At the HSE12s level, the (010) surface of NiPS (P21/c) (10.9 Å film) shows an ionization energy of 5.94 eV.
According to PBEsol, a (110) slab of ZrO2 (about 7 Å thick, with hafnium in place of the outermost zirconium) has an ionization energy of 6.04 eV.
At the HSE06 level, the orthorhombic GaAlN2(010) surface (Pna21) (6.3 Å thick film) (remark: doubtful: the run may have ended in a false, metastable or unconverged electronic or spin state) shows an ionization energy of 6.56 eV.
At the HSE06 level, the hexagonal CsScS2(11-20) surface (P63/mmc) (5.7 Å thick film) shows an ionization energy of 4.34 eV.